DFT results

Q: What does DD-PBE0 on HSE06 geometries give for a F dopant on an O site complexed with an O monovacancy in A-La2O3 (charge -2, spin 3/2, on the O site with 6 La at a mean 2.73 Å and the O site with 4 La at a mean 2.39 Å, about Cs symmetry, nucleus: La with 6 O at 2.41 to 2.86 Å, 3.69 Å from the atom with the most spin) (remark: hardly checked against measurements for such a metal; the ground state is unsure; the orbital term is left out, and may be large; the isotropic part lacks core polarization)?
A: The isotropic hyperfine constant a_iso of ¹³⁹La is -19.3 MHz and the axial component T of the ¹³⁹La A-tensor (A∥ = a_iso + 2T) is 0.71 MHz.